DFT results

Within RPBE//r²SCAN+rVV10, the ligand transfer F* + TiCl4 → Cl* + TiFCl3, which hands Cl to a top Hf atom (originally bonded to 5 F and 3 O; already with 2 Cl in place of as many F; already 2.8 Å from its original site) on m-HfO2(-111) fluorinated to 18.3 F per nm² (1.31 nm² surface cell) (remark: not checked against measurements; the starting surface has a lower form; the surface is metastable, as it has a lower form) is found to have a reaction energy from the separated reactants to the separated products of 0.60 eV, a ΔE_rxn (separated reactants → adsorbed products, before desorption) of 2.27 eV and a ΔEr between separated reactants and separated products, surface in its lowest-lying structure found of 0.06 eV.
Within RPBE//rev-vdW-DF2, the reaction AlI3* → AlI2* + I* on Al-terminated γ-TiAl(110) precovered with 3.7 CH3CH(CH3)O per nm² (surface cell area 1.37 nm²) (remark: the surface itself rearranges; the layer rearranges into a higher form than its reference, and a lower one may exist; it may split as it lands; the saddle has no imaginary mode on a rigid slab; the search may have missed a lower arrangement of the layer; the barrier may be too low, as DFT didn't follow the whole path; an earlier saddle may be higher; the reactant is unbound in this method, so this means little) is found to have an intrinsic activation energy of the surface step, from the adsorbed reactant of 0.14 eV.
Within r²SCAN+rVV10, a surface Si atom (bonded to Cl and 2 Ge, and to N of the adsorbate; 1.9 Å below the adsorbate-free surface's top heavy atom) beside reacted NF3 (split into FN (on Ge and Si), F (on Si) and F (on Ge)) on Si0.5Ge0.5(100)(2×1) surface with one chlorine atom bonded to each end of every dimer (coverage = 0.82/nm2) (remark: one random arrangement of the alloy; other products may be lower) is found to have a bond distance R(Si–Cl) of 2.04 angstrom, a length of the shortest silicon–germanium bond of 2.35 angstrom, a longest Si-Ge bond distance of 2.40 angstrom and a Si(surface)-N(adsorbate) bond distance of 1.73 angstrom.
Within DFT (PBEsol), the band of the Si-O stretch of O bonded to Hf and Si (mixed with the Hf-O stretch of O bonded to Hf and Si; one mode per cell) at the reacting site before the step O-HfBr3* + H → O-HfBr2* + HBr (earlier: HfBr4 binds at O-H and loses Br as HBr) on α-cristobalite SiO2(101) slab bearing 4.9 single silanols (≡Si-OH) per square nanometer of surface (cell area 1.6 nm²) (remark: not checked against measurements) is found to have an infrared intensity I⊥ (per cell, field perpendicular to the surface plane) of 370 km/mol.
an extra Ca atom in hydrogenated amorphous silicon carbonitride (SiCN:H) with 21% H (charge 0, mean over cells) was studied in r2SCAN meta-GGA (remark: the glass is a bond-switching model; the guest binds to a flaw of the glass in some cells), where its Bader charge on the calcium (Ca) atom before migration equals 1.57 e, its M_tot at the migration IS equals 0.0 μB, its closest-atom distance from Ca at the starting site for migration equals 2.32 angstrom and its E_strain of the glass (initial state of migration) equals 2.16 eV.
The band of the rock of CH3 bonded to Si (the highest in wavenumber of 3 such; 2 modes per cell) at the reacting site after the step SiMe3(NMe2) → SiMe3* + NMe2* on bare MgO(100) (1.4 nm² cell) was studied in r²SCAN+rVV10 (remark: such values missed their lab check in r2SCAN+rVV10; the product may have lower forms), where its harmonic band position averaged over modes with intensities as weights equals 851 1/cm and its ν̃_harm with H replaced by ²H equals 756 1/cm.
A Ga atom (neighbours O at 1.81, 1.82 and 1.86 Å; H at 1.67 Å; nearest metal Ga at 3.12 Å; 1.67 Å from the defect) at an O vacancy holding two H (charge 0; as two H on metals; the missing O was bonded to 3 Ga; nearest metals Ga at 1.8 Å, Ga at 2.1 Å, Ga at 2.2 Å, Zn at 3.4 Å and Ga at 3.5 Å) in amorphous Ga-Zn oxide (Ga:Zn = 2:1) was studied in LAK on r²SCAN geometries (remark: such values missed their lab check; a learned potential made the glass), where its ⁷¹Ga quadrupolar coupling constant C_Q equals 20.8 MHz and its quadrupole asymmetry parameter η equals 0.34.
Within rev-vdW-DF2 on r²SCAN+rVV10 geometries, the reaction Si-O + CH3OH → Si-OCH3 + H-O of one molecule with one Si-O bond in p-OSG (SiCOH) with 2 CH3 per 3 Si (cell composition Si27C18O45H54) (attack on Si bonded to 4 O, cleaving one typical 1.61 Å bond to O that bridges 2 Si at 143°) (remark: barely checked against measurements; the glass is a bond-switching model; probably about 0.2 eV too low, to judge by coupled cluster on molecules; the highest of 2 saddles) is found to have a reaction barrier measured from the free molecule and the empty glass of 1.23 eV and an Ea (from the molecule's lowest state next to the bond) of 1.70 eV.
Within r2SCAN meta-GGA, a B_Ce center in ceria (CeO2) (Fm-3m) is found to have a d_min(B–O), q = +1 of 1.36 angstrom and a displacement of B from the lattice site in charge state +1 of 1.25 angstrom.
A Fe_i center in AlN (aluminum nitride) (charge state +3, 1 unpaired electron, free-carrier scattering neglected, directionally averaged) was studied in r²SCAN + T-matrix and Boltzmann transport (remark: this method missed its lab check on dopants that give free carriers; the defect's scattering is probably a little low; leaves out scattering by the defect's spin or reorientation), where its defect density threshold for 10% suppression of κph at room temperature equals 5.7e+18 cm^-3 and its defect density threshold for 50% suppression of κph at room temperature equals 7.4e+19 cm^-3.
The recoil ejection of GeH from the surface of Ge(100)-(2×1), with one OH and one H on each dimer, and every OH on the same side of the row (kick along the outward normal to the group GeH as a whole, which has 3 Ge-Ge bonds to the surface and whose Ge lies 2.12 Å below the highest atom, 1.28 nm² cell at 0 K) was studied in r2SCAN meta-GGA (remark: this method missed its lab check on differences between elements' cohesive energies), where its neutral GeH removal energy at frozen geometry equals 5.66 eV.
the water-solvated [Pt(C2H3O2)2(H2O)2] complex (square planar, singlet, ligand bound by 2 carboxyl O; ligand, in any protonation state: acetate) was studied in B3LYP-D4/C-PCM with no outer waters, where its harmonic frequency of the highest-energy normal mode equals 3747 1/cm.
A Ti vacancy (in the electrode's outer plane that the polarization points towards; nearest its centre are Zr at 0.2 Å, N at 2.1 Å and N at 2.2 Å) in a stack of TiN(111)/o-Hf0.5Zr0.5O2/TiN(111) capacitor was studied in PBEsol on r²SCAN geometries (remark: atoms' shifts narrowly missed their lab check; one small model of the interface; atoms move off their sites; the stack's own moments are left out), where its defect-induced Ti 2p XPS binding energy shift in the initial-state approximation for an atom located 2.9 Å from the center of the defect, ranked 2nd of the 3 types there in descending order of value equals -0.02 eV, its defect-induced ΔEB(Ti 2p) (initial state, one atom 2.9 Å from the defect center, highest of 3 distinct values there) equals 0.07 eV, its defect-induced Ti 2p core-level binding-energy shift without final-state effects, for an individual atom 3.0 Å from the defect centre equals -0.10 eV, its initial-state Ti 2p core-electron binding energy shift (ΔCEBE) induced by the defect on one atom lying 3.1 Å from its centre, the 3rd of 3 classes at that radius from highest to lowest value equals -0.26 eV, its initial-state Ti 2p binding-energy shift caused by the defect, mean over 2 atoms 3.1 Å from the defect's centre, the 2nd highest in value of 3 sorts there equals -0.03 eV and its defect-induced ΔEB(Ti 2p) (initial state, one atom 3.1 Å from the defect center, highest of 3 distinct values there) equals 0.44 eV.
Within ωB97M-V/SMD//B3LYP-D4, the third TS of the aqueous AlCl2(H2O)-NH2 + H3PO4 reaction (Al-N bond-breaking pathway, cluster model of AlN) (3 further explicit waters, etchant at 1 mol/L, a path on which the metal first binds the new group; at this point: Al-N breaks and H transfer) is found to have a Wiberg bond index (WBI) for the Al-N bond to the departing group of 0.10, an IAO-derived charge of the aluminum center of 1.21 e and an IAO charge q(N) of the leaving atom of -0.83 e.
Within RPBE on r²SCAN+rVV10 geometries, a shorted parallel-plate capacitor made of (0001)-oriented WZ Al0.67Sc0.33N and (111)-oriented, titanium-terminated TiN electrodes (8 cation planes, ordered zigzag-chain alloy, strained rock-salt TiN (film lattice), abrupt monodomain, Nb replacing the metal of the top electrode's first plane, P toward the top interface) (remark: the same calculation in HSE06 missed its lab check; the electrode is strained by up to 5.6%) is found to have an electron injection barrier at the electrode from which the polarization points away of 0.60 eV, an n-type SBH (polarization into the interface) of 1.50 eV, a hole Schottky barrier height with polarization pointing away from the interface of 2.43 eV and a hole Schottky barrier height with polarization pointing toward the interface of 1.54 eV.
Within optB86b-vdW on r²SCAN geometries, vacancy-mediated migration of silver in RuSi (ruthenium monosilicide) (Pm-3m) (Ru-site substitutional–vacancy pair, vacancy also on the Ru site) (remark: not checked against measurements; an upper bound; activation energies built on it missed their lab check) is found to have a 3D migration barrier of 3.52 eV and a maximum saddle-point energy of the dopant-moving jumps, with the lowest dopant–vacancy pair as zero of 1.66 eV.
An O atom (bonded to 3 In and 1 Zn; to 2 In and 1 Zn without the defect; 2.68 Å from the defect) at an O vacancy holding two H (charge 0; as two H on metals; the missing O was bonded to 2 In and 2 Zn; nearest metals Zn at 2.1 Å, In at 2.3 Å, In at 2.5 Å, In at 3.0 Å and Zn at 3.3 Å) in a-InZnO (In:Zn = 2:1) was studied in LAK on r²SCAN geometries (remark: such values missed their lab check; a learned potential made the glass; includes a lasting rearrangement of the glass), where its nuclear quadrupole coupling constant C_Q of ¹⁷O equals 3.08 MHz.
tetragonal P42/nmc ZrO2 with Sr and Nb substituting 3.12% and 6.25% of the cations, respectively (fully relaxed, single Zr29Nb2SrO64 SQS) was studied in DFT-LDA (remark: the same calculation in r2SCAN+rVV10 missed its lab check), where its tr(ε^S)/3 (static, relative) equals 38.2, its lowest eigenvalue of the clamped static dielectric tensor equals 23.5, its intermediate principal value of the clamped static dielectric tensor equals 44.3 and its largest principal static dielectric constant at fixed strain equals 46.9.
An O atom (bonded to 1 Ga and 3 Zn; 3.92 Å from the defect) at interstitial H (charge -1; as a hydroxyl; nearest metals Zn at 2.5 Å, Zn at 2.6 Å, Zn at 2.7 Å, Zn at 2.8 Å and Zn at 2.9 Å) in amorphous Ga-Zn oxide (Ga:Zn = 1:5) was studied in LAK on r²SCAN geometries (remark: such values missed their lab check; a learned potential made the glass; metals trap two of the electrons, and in HSE06 such forms are almost never as stable as charge +1; includes a lasting rearrangement of the glass), where its nuclear quadrupole coupling constant C_Q of ¹⁷O equals 3.22 MHz.
Within r2SCAN meta-GGA, a Ga atom (bonded to 4 O; 3.09 Å from the defect) at an O vacancy (charge +2; the missing O was bonded to 3 Ga; nearest metals Ga at 2.2 Å, Ga at 2.5 Å, Ga at 2.6 Å, Ga at 3.1 Å and Zn at 3.1 Å) in a-GaZnO (Ga:Zn = 5:1) (remark: such values missed their lab check; a learned potential made the glass) is found to have a ⁷¹Ga quadrupolar coupling constant C_Q of 13.6 MHz and a quadrupole asymmetry parameter η of 0.40.
Within r2SCAN meta-GGA, Fe (iron) (Im-3m) (under (112)[11-1] shear, all other stress components relaxed) (remark: not checked against measurements; functionals differ widely for this metal; in PBEsol an instability sets in before the peak) is found to have a γ_eng at τ_peak of 35 %.
The band of the antisymmetric Sn-O stretch of O bonded to Hf and three Sn (the higher in wavenumber of 2 such; one mode per cell) at the reacting site after the step HfCl4 → HfCl3* + Cl* on bare (110) surface of rutile SnO2 (cell area 1.3 nm²) was studied in r²SCAN+rVV10 (remark: such values missed their lab check in r2SCAN+rVV10; the product may have lower forms; less sure, as it couples to atoms that were held), where its harmonic vibrational wavenumber ν̃ equals 602 1/cm.
gaseous Mo(PMe3) (name: (trimethylphosphine)molybdenum) was studied in ωB97M-V//ωB97X-D3(BJ), where its proportion of Mo 5s character in the extra electron's orbital at the fragmented anion geometry equals 95 % and its RMS radius of the excess-electron orbital in the fragmented anion equals 2.8 angstrom.
the reaction Ir(EtCp)(cod)* → Ir(EtCp)* + cod* on Ir(111) precovered with 0.6 (EtCp) per nm² (1.61 nm² cell, cod: 1,5-cyclooctadiene) was studied in rev-vdW-DF2 (remark: a lower path, on which other bonds change too, may exist; DFT didn't follow the whole path), where its transition-state Ir–C bond length for the bond being broken equals 2.09 angstrom, its ν‡ (magnitude of the imaginary frequency, fixed slab) equals 131 1/cm, its net Bader charge on the adsorbate in the activated complex equals 0.22 e and its ZPE correction to the forward barrier equals -0.10 eV.